Crystal & Symmetry & Case & Functional & Remark & Result \\
\hline
CaIn$_{2}$TiO$_{6}$ & R3 & - & HSE06 & - & computed smallest direct gap 4.364 eV \\
Pb$_{2}$SnZnS$_{4}$ & Pm & - & MS2 & doubtful & hole mass (harmonic mean over directions) 0.610 m_e \\
ZrTiHf$_{2}$O$_{8}$ & C222 & - & HSE06 & - & computed smallest direct gap 4.614 eV \\
LuScTi$_{4}$Co$_{6}$ & I4/mmm & external pressure of 2.5 GPa & r2SCAN & - & change in volume -1.754 % \\
Ni3CuAl4 & P4/mmm & - & WC & - & density of states within about 0.2 eV of the Fermi level 0.314 states/eV per atom \\
Cs$_{3}$KPb$_{4}$O$_{6}$ & R3 & - & r2SCAN & - & volume 26.0 Å³ per atom \\
ZrRhPtIn & I-4m2 & - & PBEsol & - & density of states within about 0.2 eV of the Fermi level 0.413 states/eV per atom; mean Fermi velocity 2.309 10⁵ m/s; shear modulus (Hill average) 62.74 GPa; Young's modulus (Hill average) 169.2 GPa; elastic constant C11 222.9 GPa; elastic constant C12 160.1 GPa \\
Zn2SeTe & P-4m2 & +1.5% uniaxial strain along [001], other dimensions held & Stillinger-Weber (force field) & - & energy relative to the unstrained cell 1.807 meV/atom; uniaxial stress, positive in tension 1.492 GPa \\